r2SCAN run on α-quartz silicon(IV) oxide (space group P3221), oxygen-site tellurium (Te_{O}), charge state 0 finished: Q_O (Bader, single atom at r = 3.4 Å from the defect centre) = -1.62 e, Q_O (Bader, single atom at r = 3.5 Å from the defect centre) = -1.61 e, Q_Si (Bader, single atom at r = 3.6 Å from the defect centre) = 3.23 e, Q_O (Bader, single atom at r = 3.8 Å from the defect centre) = -1.62 e, Q_O (Bader, single atom at r = 4.9 Å from the defect centre) = -1.61 e, Q_O (Bader, single atom at r = 5.4 Å from the defect centre) = -1.61 e